Computed values

HoRbSe4 (P4/nbm, #125) was studied in r2SCAN+rVV10, where its effective mass of electrons equals 0.50 m_e. yttrium orthoferrite (C2/m, #12) was studied in r2SCAN+U, where its effective hole mass along a direction tilted 2° from the c axis equals 3.0 m_e and its effective hole mass along a direction tilted 2° from the normal to the b–c plane equals 32 m_e. Within r2SCAN, PuAlF6 (Fm-3m, #225) is found to have a heat of formation of -3.9 eV per atom. CePdGa6 (P4/mmm) was studied in r2SCAN, where its cell volume per atom equals 19 Å3/atom. Within r2SCAN+rVV10, C7H7BrOS (P2_12_12_1, #19) is found to have a C–H nearest-neighbor distance of 1.08 Å, a NN C–C separation of 1.39 Å, an O–S nearest-neighbor distance of 1.50 Å and a C–Br nearest-neighbor distance of 1.90 Å. ZnK2Rb2Sb2 (R-3m, #166) was studied in r2SCAN+rVV10, where its effective mass of conduction electrons within the a–b plane equals 0.28 m_e and its electron effective mass along c equals 0.23 m_e. TaCuS2 (P6_3/mmc, #194) was studied in HSE06, where its theoretical minimum vertical gap between the valence and conduction bands equals 1.25 eV, its theoretical E_g^SOC equals 0.14 eV and its theoretical smallest same-k valence-to-conduction gap with SOC equals 1.22 eV. NiTi2As2 (P6_3/mmc, #194) was studied in r2SCAN, where its plasma frequency ω_p equals 1.87 eV, its root mean square (RMS) electron velocity on the Fermi surface equals 2.95 ×10⁵ m/s, its ρ_0λ product equals 45.6 ×10⁻¹⁶ Ω m², its plasma frequency along the direction where it is lowest equals 1.83 eV, its maximum Drude plasma frequency equals 1.95 eV and its electrical resistivity times electron mean free path (ρ·λ) for transport along the best axis equals 44.7 ×10⁻¹⁶ Ω m².